DFT results

crystal & space group & system & method & remark & isotropic ¹⁷⁷Hf hyperfine coupling a [MHz] & axial ¹⁷⁷Hf hyperfine coupling b (A∥ = a + 2b) [MHz] \\
\hline
monoclinic HfO2 & P21/c & F on O's site next to interstitial H, charge -1, spin 1/2, on the O site with 3 Hf at a mean 2.08 Å, about C1 symmetry, nucleus: Hf with 7 O at 2.05 to 2.22 Å, 4.08 Å from the atom with the most spin & r2SCAN on HSE06 geometries & hardly checked against measurements for such a metal; this charge is never the stable one; the orbital term is left out, and may be large; the isotropic part lacks core polarization & 18.1 & -0.82 \\